DFT results

With MS2, we obtain for a sheet of GaSe (P-6m2) (4 layers) an electron affinity of 3.84 eV. As measured, GaSe (phase not stated) has an electron affinity of 3.35 eV.
With PBE+D3(BJ), we obtain for the (110) surface of tiemannite (HgSe) (6.6 Å thick film) a calculated smallest direct gap of 0.664 eV. When bulk HgSe (F-43m) is measured, the band gap is 0.0 eV (zero-gap material).
With GGA-PBE, we obtain for Al_Pb (next to 10 Pb and 2 Sb) in Pb₄Sb (#2) (1/28 substitution) (remark: doubtful: the cells may differ in a second way, such as a distortion that only some of them made, so their differences needn't come from the stated change) a mean distance from the doped site to its 12 nearest neighbours of 3.444 Å.
With r²SCAN, we obtain for In2Sc3N5 (C2/m) (remark: doubtful: it includes the strain energy of another functional's geometry) a formation energy of -1.28 eV per atom.